DFT results

HISS run on rhombohedral NiCaSi2 in No. 166 finished: wavenumber of the lowest-lying optical phonon at the Brillouin zone centre (negative if imaginary) = 131.8 cm⁻¹
HSE run on tetragonal NbTiLu2Ge2 in No. 115 finished: stiffness matrix element C33 = 208.5 GPa, stiffness matrix element C44 = 71.15 GPa, Poisson's ratio νH in the Hill approximation = 0.241, polycrystalline longitudinal sound velocity = 4.735 km s⁻¹, speed of sound (shear waves, polycrystal) = 2.767 km s⁻¹, Debye characteristic temperature from elastic data = 335.7 K
DFT-LDA run on orthorhombic MoCr2Nb2Ta in No. 65, -2.4% biaxial strain in the (010) plane finished: N(E) within ~0.2 eV of EF = 0.726 states/eV per atom, strain energy = 20.51 meV atom⁻¹, avg. in-plane stress (+ = tension) = -9.971 GPa
GGA-PBEsol run on monoclinic Mn4SSe3 in No. 8, on the lattice of Zn4SSe3 finished: N(E) within ~0.2 eV of EF = 0.697 states/eV per atom, spin polarization around the Fermi energy = -25.33 %, largest local magnetic moment (spin contribution) = 4.010 μ_B
r²SCAN run on orthorhombic Au4Ru4Mo3Ta in No. 44 finished: V/N = 15.9 Å^3/atom
HSE run on orthorhombic CrWB2 in No. 38 finished: V/N = 9.2 Å^3/atom
GGA-PBEsol run on CdZn4Se4Te in R3m, -1.6% biaxial strain in the (11-20) plane finished: wavenumber of the lowest-lying optical phonon at the Brillouin zone centre (negative if imaginary) = 22.40 cm⁻¹
GGA-PBEsol run on cubic InZnIrZr in No. 216, +2% uniaxial strain along [110] finished: wavenumber of the lowest-lying optical phonon at the Brillouin zone centre (negative if imaginary) = 97.94 cm⁻¹
r²SCAN run on orthorhombic Al2BaTe4 in No. 66 finished: CBM effective mass = 0.34 m₀
GGA-PBEsol run on ScNb2Pt6Ni3 in C2/m finished: V/N = 14.4 Å^3/atom
r²SCAN run on tetragonal InNaRb2F6 in No. 87 finished: Δn (ne − no) = 0.000
r²SCAN run on trigonal Cd2Cu2MgSr in No. 164 finished: ΔHf = -0.12 eV/atom
HSE run on hexagonal AlAgB4 in No. 191 finished: theoretical band gap Eg = 0.00 eV
WC run on tetragonal GaHfCa in No. 129 finished: V/N = 24.5 Å^3/atom
TM run on tetragonal AuPd2V in No. 123, +0.75% uniaxial strain along [100] finished: V/N = 14.9 Å^3/atom
r²SCAN run on tetragonal AlCu2Ta in No. 123 finished: V/N = 13.7 Å^3/atom